DFT results

ramsdellite TiO₂ (space group Pnma), P atom occupying a Ti lattice site, site fraction 1/8 by DFT (PBEsol) (remark: doubtful: the moment doesn't fit the electron count, so bands are partly filled on this k-mesh) => total spin moment per cell 0.503 μ_B, maximum local spin moment 0.257 μ_B
tetragonal Ba₂CuWO₆ (space group I4/mmm), N atom occupying an O lattice site (5-fold site), site fraction 1/24 by r²SCAN+rVV10 => total spin moment per cell 5 μ_B, maximum local spin moment 0.804 μ_B
hexagonal close-packed Ni, Ir at a substitutional site, site fraction 1/36 by r²SCAN+rVV10 (remark: doubtful) => total spin moment per cell 25.14 μ_B
orthorhombic CsCuS (space group Cmcm), neutral Cs vacancy, periodic cell with 36 atoms by DD-r²SCANH => total spin moment per cell 1 μ_B, maximum local spin moment 0.093 μ_B
tetragonal YBiO₂I₂ (space group P4mm), neutral I vacancy (next to 1 Bi, 8 I, 4 O and 4 Y), periodic cell with 24 atoms by HSE06+D3(BJ) (remark: doubtful) => total spin moment per cell 0.000 μ_B, maximum local spin moment 0.000 μ_B
rhombohedral YCd₂BiO₆ (space group R3), Ti atom occupying a Bi lattice site, site fraction 1/4 by hybrid DFT (HSE06) => total spin moment per cell 1 μ_B, maximum local spin moment 0.248 μ_B
monoclinic ScVO₄ (space group C2/c), Ru atom occupying a vanadium lattice site, site fraction 1/4 by DFT (PBEsol) => total spin moment per cell 1 μ_B, maximum local spin moment 0.413 μ_B
cubic Rb₂NaAlH₆ (space group Fm-3m), Ge atom occupying an Al lattice site, site fraction 1/4 by DFT (LDA) (remark: doubtful) => total spin moment per cell 0.001 μ_B, maximum local spin moment 0.000 μ_B